With RPBE//rev-vdW-DF2, we obtain for the reaction TiCpCl3* → Ti(cyclo[CCHCHCHCH])Cl3* + H* on Al-terminated Al3Ti(110) precovered with 5.0 C2H5 per nm² (1.4 nm² cell) (remark: the layer rearranges into a higher form than its reference, and a lower one may exist; the reactant is unbound in this method, so this means little) a barrier height from the adsorbed reactant to the transition state of 4.01 eV.

With r2SCAN-D4//ωB97X-D3(BJ), we obtain for the dissociation of gaseous Fe(CO)3(PF3) into Fe(CO)3 and PF3 (remark: not checked against measurements; a ground state's spin is unsure) a bond strength (BDE, 0 K) of 1.54 eV.

Calculations on substitutional Be on the Si site in 4H-carborundum in No. 186 (4H structure, net charge -1, Cs-symmetric geometry) with DFT-r2SCAN yield a ⟨d(Be–C)⟩ over 3 C neighbors of the defect Be of 1.832 Å and a total spin moment m_spin of 1 Bohr magnetons.

Calculations on O_i point defect near the interface of a-HfO2 on a-In3GaZn2O8 (a-HfO2 side, 5.1 Å from interface 1, nearest neighbors 2 Hf and 1 O (q = 0), 3 Hf (q = -2)) with DFT-HSE06 (remark: one site in one model) yield a net spin moment of the cell at charge -1 of 1 Bohr magnetons, an O–Hf bond length, the shortest bond of the O atom, in charge state -1 of 2.149 Å, a q_IAO(O), charge state -1 of -0.50 e and a Hirshfeld spin population of the most spin-polarized atom, O, charge state -1 of 0.70 Bohr magnetons.

Calculations on the etch step F(g) → F (on the site's own Si), with the surface's Si-Si parted (the first reaction of F• near the Si-Si dimer bond of (*Si)2(*SiF)SiF; biaxially strained by -2%) on Si(100)(2×1) with two F atoms per dimer (one on each Si) (periodic slab with a lateral area of 1.14 nm²) with r2SCAN+rVV10 yield a d(Si–F) of the new bond in the product of 1.60 Å.

Calculations on Ti(CH3CH(CH3)O)4 adsorbed on Si-terminated C54-TiSi2(111) precovered with 8.8 Si per nm² (1.82 nm² cell) with r2SCAN+rVV10//rev-vdW-DF2 (remark: the same calculation in rev-vdW-DF2 missed its lab check on clean surfaces; the search may have missed a lower arrangement of the layer; the clean surface was searched harder than the layer; it binds differently on the clean surface) yield a ΔΔE_ads vs. clean surface (positive = weaker binding) of 0.19 eV.

With ωB97M-V/C-PCM//B3LYP-D4, we obtain for Ge–N bond scission in GeF3-NH2 (oxidized Ge nitride surface cluster) by aqueous H2O2 with retention of the O–O bond (3 additional explicit water molecules, 1 M etchant, associative mechanism) (remark: this method missed its lab check) an activation free energy at 25 °C (largest rise from the reactants or any earlier minimum) of 87.1 kJ mol⁻¹ and a log10 k (Eyring, per bond, k in s⁻¹, 25 °C, 1 M etchant) of -2.5.

With DFT-HSE06, we obtain for N on O's site in HfO2 in Pca21 (on the O site with 4 Hf neighbours at a mean 2.18 Å, net spin 0 μB at charge +7 and 1 μB at charge +6) (remark: it has rearranged away from the named sites; a lower electronic state was found; one charge is never the lowest (negative U); an unsure charge correction; one vibration describes it poorly; a lower structure may be missing; such values missed their lab check) a Huang–Rhys S of the final charge state +7 after a vertical transition at the geometry of charge state +6 of 49, an accepting-mode phonon energy ħΩ for charge state +7, along the +7/+6 configuration coordinate of 52 meV, a Huang–Rhys S of the final charge state +6 after a vertical transition at the geometry of charge state +7 of 150 and an accepting-mode phonon energy ħΩ for charge state +6, along the +7/+6 configuration coordinate of 24 meV.

With r2SCAN ΔSCF on HSE06 geometries, we obtain for an N atom (bonded to 1 H at 1.02 Å and 3 Si at 1.87 to 1.94 Å; bonded to the added H; 1.0 Å into the 4H-SiC from the interface at the C face (000-1) of 4H-SiC) at interstitial H (charge +1; at the interface at the C face (000-1) of 4H-SiC) in a stack of nitrided SiO2 on the 4H-SiC{0001} faces (remark: atoms' shifts narrowly missed their lab check; one small model of the interface) a ΔEB(N 1s) relative to the same atom in the defect-free system of 2.55 eV.

Calculations on the etch step (*N)3Si(NH2) + HF(g) → (*N)2SiF(NH2) + *NH (HF breaking the Si-N back bond, with a neighbouring group of the surface as the proton's relay) on a-Si3N4 with 4.3 NH2/nm² and 4.3 NH/nm² (surface Si with pre-reaction bonds to N of 1.72, 1.75, 1.77 and 1.77 Å, of which the 1.77 Å one breaks, lateral cell area 1.16 nm²) with r2SCAN+rVV10 (remark: one patch of a glass that a learned potential made; one site of one small amorphous model; the surface is metastable, as it has a lower form) yield a zero-point contribution to the adsorption energy of the reactant of 0.09 eV.

Calculations on the gas-phase oxidative-addition pathway from Pt(CH2CHCH2)2 + N2H4 to Pt(CH2CHCH2)2(NH2)2 with PW6B95-D3(BJ)//ωB97X-D3(BJ) (remark: the same calculation in ωB97M-V missed its lab check on activation energies; spin-contaminated) yield an enthalpy of activation at 298 K (singlet pathway, from separated reactants) of 214.3 kJ mol⁻¹.

Calculations on Si3H8(ads) → SiH3SiH2(ads) + SiH3(ads) on Si-terminated MoSi2(112) (tetragonal phase) precovered with 8.1×10¹⁴ Cl atoms/cm² (simulation cell of 1.24 nm² in the surface plane) with harmonic transition-state theory on r2SCAN+rVV10//rev-vdW-DF2 (remark: the same calculation in rev-vdW-DF2 missed its lab check on clean surfaces' barriers; the surface itself rearranges; the layer rearranges into a higher form than its reference, and a lower one may exist; the layer has a lower arrangement that the search missed; may include a further rebuilding of the surface; DFT didn't follow the whole path) yield a log10 of the reverse rate coefficient in s⁻¹ per surface site at 300 °C, for unit coverages of the reacting species of -4.4.

With RPBE, we obtain for Mg diffusion along the Σ7 (321)[-111] symmetric tilt grain boundary in fcc Rh (remark: the same calculation in r2SCAN missed its lab check) a Mg–V pair migration energy along [-111] (Rh sites) of 1.17 eV, a Mg–V pair migration energy along [1-45] (Rh sites) of 1.46 eV, an Em^[-111] (Mg interstitial/interstitialcy) of 1.46 eV and an Em^[1-45] (Mg interstitial/interstitialcy) of 1.46 eV.

With DFT-r2SCAN, we obtain for an O atom (bonded to 1 In and 2 Ga; 3.72 Å from the defect) at interstitial H (charge -1; as H on metal; nearest metals Ga at 1.6 Å, Ga at 1.8 Å, Ga at 2.9 Å, Ga at 3.1 Å and In at 3.2 Å) in indium gallium oxide (amorphous, 1 In per 2 Ga) (remark: not checked against measurements; a learned potential made the glass; usually not the lowest form at this charge; includes a lasting rearrangement of the glass; without the cell's charged background, about 0.2 eV higher per unit of positive charge; with the core hole its sign may differ) an initial-state chemical shift of the O 1s binding energy from its mean in the defect-free film of 0.14 eV and an initial-state oxygen 1s core-electron binding energy minus that of the same atom without the defect of -0.03 eV.

Calculations on substitutional C on the O site in α-aluminum(III) oxide (neutral defect with 2 unpaired electrons, concentration 1 × 10²⁰ cm⁻³) with PBEsol (partly with r2SCAN force constants) + T-matrix and Boltzmann transport (remark: the same calculation in r2SCAN missed its lab check; leaves out scattering by the defect's spin or reorientation) yield a lattice thermal conductivity perpendicular to the c axis at 300 K of 33.9 W/m-K and a c-axis lattice thermal conductivity κL at 300 K of 34.4 W/m-K.

Calculations on gaseous PtCl3 (name: platinum trichloride) with binary-encounter-Bethe (BEB) theory on G0W0 levels//ωB97X-D3(BJ) (remark: not checked against measurements) yield a total electron-impact ionization cross section Q_ion(12 eV) of 0.376 Å², a total electron-impact ionization cross section Q_ion(15 eV) of 2.40 Å², a total electron-impact ionization cross section Q_ion(20 eV) of 6.36 Å², a total electron-impact ionization cross section Q_ion(30 eV) of 11.5 Å², a total electron-impact ionization cross section Q_ion(50 eV) of 15.5 Å² and a total electron-impact ionization cross section Q_ion(70 eV) of 16.2 Å².

Calculations on a Ga atom (bonded to 4 O; 3.19 Å from the defect) at an O vacancy (charge +2; the missing O was bonded to 1 In and 2 Ga; nearest metals In at 2.2 Å, Ga at 2.4 Å, Ga at 3.2 Å, In at 3.7 Å and Ga at 3.8 Å) in amorphous In-Ga-Zn-O (In:Ga:Zn = 3:2:1) with HSE06 on r2SCAN geometries (remark: such values missed their lab check; a learned potential made the glass) yield a C_Q(⁷¹Ga) of 22.3 MHz.

With one-shot HSE06 on r2SCAN+rVV10 orbitals and geometries, we obtain for an unsupported (11-20) film of hexagonal (P-3m1) La2O3, 8 cation layers thick (Miller indices referred to a 3.9 × 3.9 × 6.1 Å cell, 2 HF adsorbed per 41 Å² surface cell on each side) (remark: not checked against measurements; sensitive to the arrangement of H) a change in ionization potential relative to the bare film (from the bulk VBM, averaged over both surfaces) of 0.81 eV.

Calculations on vanadium(IV) carbide in No. 225 (under uniaxial tension along [100], all other stress components relaxed) with RPBE (remark: not checked against measurements; in r2SCAN an instability sets in before the peak) yield an engineering strain at the peak of the tensile stress–strain curve of 17.5 %.

Calculations on non-polar orthorhombic (Pbcn) HfO2 with Al on 6.25% of the cation sites and Ta on 6.25% of the cation sites (clamped to the polar phase's (001) plane at -2% biaxial strain, in its own lowest orientation, one quasi-random Hf28Al2Ta2O64 cell) with r2SCAN+rVV10 yield a volume per cation site of 35.48 Å³ and an average in-plane normal stress, (σ1 + σ2)/2, tension positive of -0.8 GPa.

Calculations on a surface O atom (bonded to H and 3 Y; 0.2 Å above the adsorbate-free surface's top heavy atom) beside reacted MeOH (split into CH3O (on Y) and H (on O)) on bixbyite Y2O3 exposing an adsorbate-free (111) plane (adsorbate coverage of 0.52 per nm²) with r2SCAN ΔSCF on r2SCAN+rVV10 geometries (remark: its lab check passed, but had no case like this; other products may be lower) yield an O 1s binding energy (referenced to the vacuum level of the adsorbate-free surface, calibrated to one measured line) of 536.50 eV, a XPS chemical shift of O 1s from the substrate component of 2.69 eV, an O 1s initial-state shift vs. the substrate line of 1.31 eV and an O 1s XPS shift due to final-state effects, measured from the substrate's own peak of 1.38 eV.

Calculations on substitutional Ir on the Zr site in monoclinic zirconium(IV) oxide in No. 14 (M_tot = 3 μ_B at q = +2, M_tot = 2 μ_B at q = +1) with DFT-HSE06 (remark: the spin is unsure; the carrier changes its orbital on the way; the host also self-traps holes; such barriers missed their lab check, and real ones can be far lower) yield a classical thermal barrier for hole capture from the 1D configuration-coordinate model, starting charge state +1 of 0.03 eV and a non-radiative hole-capture barrier by Marcus theory, starting from charge state +1 of 0.02 eV.

Calculations on an O atom (bonded to 2 Ga and 1 Zn; 3.09 Å from the defect) at an O vacancy (charge +2; the missing O was bonded to 1 In and 2 Ga; nearest metals Ga at 2.0 Å, In at 2.0 Å, Ga at 3.0 Å, Ga at 3.1 Å and Ga at 3.5 Å) in amorphous In-Ga-Zn oxide (In:Ga:Zn = 2:3:1) with LAK on r2SCAN geometries (remark: such values missed their lab check; a learned potential made the glass) yield a ¹⁷O quadrupolar coupling constant C_Q of 5.00 MHz.

With optB88-vdW//rev-vdW-DF2, we obtain for the cleavage of Si3H8* into SiH3SiHSiH3* and H* on the (100) face of Co/Si-terminated CoSi predosed with 1.3 iPr-amd per square nanometre (1.56 nm² cell, iPr-amd: N,N'-diisopropylacetamidinate) (remark: the same calculation in rev-vdW-DF2 missed its lab check on clean surfaces' barriers; the clean surface's cell may differ in width; the clean surface's value is doubtful) a change in apparent activation energy relative to the clean surface, both measured from the gas phase of 0.16 eV.

With ωB97X-D3(BJ), we obtain for the reactant complex of the gas-phase protolysis MoH2(EtCp)2 + HCOOH → MoH2(EtCp)(HCOO) + EtCpH (singlet; EtCpH: 1-ethylcyclopentadiene) a hydrogen–carbon distance for the bond that the reaction forms of 2.79 Å and a H-C Mayer bond order (bond formed by the reaction) of 0.00.

With DFT-r2SCAN, we obtain for an O atom (bonded to 2 Ga and 1 Zn; 2.98 Å from the defect) at an O vacancy holding two H (charge +2; as one H on metal and a hydroxyl; the missing O was bonded to 2 Ga and 1 Zn; nearest metals Ga at 1.9 Å, Ga at 1.9 Å, Ga at 3.5 Å, Zn at 3.8 Å and Ga at 3.8 Å) in amorphous Ga-Zn oxide (Ga:Zn = 1:1) (remark: such values missed their lab check; a learned potential made the glass; includes a lasting rearrangement of the glass) a ¹⁷O quadrupolar coupling constant C_Q of 4.35 MHz and an EFG asymmetry parameter η of 0.81.

With B3LYP-D4/C-PCM with no outer waters, we obtain for aqueous [Pd(SO4)2(H2O)2]²⁻ (square planar, singlet, ligand bound by 2 sulfuryl O; ligand, in any protonation state: sulfate) a highest vibrational wavenumber in the harmonic approximation of 3763 1/cm.

Calculations on an extra Zn atom in amorphous SiOCN with 11% H (charge 0, mean over cells' lowest sites) with DD-PBE0 on r2SCAN geometries (remark: not checked against measurements; the glass is a bond-switching model) yield a dissolution energy with respect to a free Zn atom of -0.77 eV.

Calculations on the surface reaction MoO(OH)I2_ads → MoOI2_ads + OH_ads over Mo(111) with harmonic transition-state theory on optB88-vdW//rev-vdW-DF2 (remark: the same calculation in rev-vdW-DF2 missed its lab check on barriers) yield a log10 k_fwd (s⁻¹) at 200 °C of 10.5, a log10 k_fwd (s⁻¹) at 300 °C of 11.1 and a log10 k_fwd (s⁻¹) at 400 °C of 11.5.

With r2SCAN+rVV10, we obtain for a surface W atom (bonded to H and 10 W; level with the adsorbate-free surface's top heavy atom; one of 2 alike) beside the adsorbed product of the step Et* → CH2=CH2* + H* (earlier: Et is adsorbed alone) on adsorbate-free W(110) (adsorbate coverage of 0.88 per nm²) (remark: the product may have lower forms) a W–H bond length of 1.91 Å, a length of the shortest tungsten–tungsten bond of 2.68 Å and a W-W bond length (max) of 3.16 Å.

Calculations on substitutional In on the Cd site in zinc blende cadmium(II) telluride in No. 216 (in the q = +1 charge state) with DFT-r2SCAN (remark: such values missed their lab check, which had only other elements) yield a Te 3d binding-energy shift from the defect-free crystal in the initial-state approximation (average of 4 atoms 2.8 Å from the defect center) of 0.58 eV and a Cd 3d binding-energy shift from the defect-free crystal in the initial-state approximation (average of 11 atoms 4.7 Å from the defect center) of 0.30 eV.

With HSE06 on r2SCAN+rVV10 geometries, we obtain for zinc blende AlN co-doped with 16.7% Be and 16.7% Zr on the cation sites (0 GPa, Al32Be8Zr8N48 quasirandom supercell, single configuration) (remark: not checked against measurements; sensitive to the k-mesh or electronic state) a ΔE relative to wurtzite of 68.2 meV per formula unit.